Calculated properties

Task: estimate the DFT (r2SCAN) result for the Σ41 (540)[001] symmetric tilt grain boundary in diamond-cubic Si (remark: may depend on the cell's size).
Answer: radius of the largest interstitial hole, to the nearest nucleus 2.55 Å

Task: estimate the DFT (r2SCAN) result for the (332)[1-10] symmetric tilt grain boundary in θ-CuAl2.
Answer: radius of the largest interstitial hole, to the nearest nucleus 2.18 Å

Task: estimate the DFT (r2SCAN) result for the (21-31) twin boundary of WC-structured TaN.
Answer: radius of the largest interstitial hole, to the nearest nucleus 2.03 Å

Q: What does DFT (r2SCAN) give for the Σ37 (610)[001] symmetric tilt grain boundary in fcc Ag?
A: The radius of the largest interstitial hole, to the nearest nucleus is 2.34 Å.

Task: estimate the DFT (r2SCAN) result for the Σ = 29 [001] (520) symmetrical tilt boundary of f.c.c. copper.
Answer: radius of the largest interstitial hole, to the nearest nucleus 1.99 Å

Task: estimate the DFT (r2SCAN) result for the Σ5 (001) twist grain boundary in fcc Au.
Answer: radius of the largest interstitial hole, to the nearest nucleus 2.16 Å

Q: What does DFT (r2SCAN) give for the Σ65 (740)[001] symmetric tilt grain boundary in fcc Rh?
A: The radius of the largest interstitial hole, to the nearest nucleus is 2.23 Å.

Q: What does DFT (r2SCAN) give for a Σ = 13, (320)[001] symmetrical tilt boundary in f.c.c. Ir?
A: The radius of the largest interstitial hole, to the nearest nucleus is 2.21 Å.

Q: What does DFT (r2SCAN) give for the Σ57 (445)[1-10] symmetric tilt grain boundary in fcc Al?
A: The radius of the largest interstitial hole, to the nearest nucleus is 2.29 Å.

Q: What does DFT (r2SCAN) give for the Σ3 [1-10] asymmetric tilt grain boundary with boundary planes (77-2) and (1 1 10) in bcc W?
A: The radius of the largest interstitial hole, to the nearest nucleus is 2.16 Å.

Task: estimate the DFT (r2SCAN) result for the Σ19 (32-50) twin boundary in WC-type MoP.
Answer: radius of the largest interstitial hole, to the nearest nucleus 2.11 Å

Q: What does DFT (r2SCAN) give for an APB with fault vector 1/2[1 -1 1] lying on (3 1 0) in NiAl of the CsCl type?
A: The radius of the largest interstitial hole, to the nearest nucleus is 1.71 Å.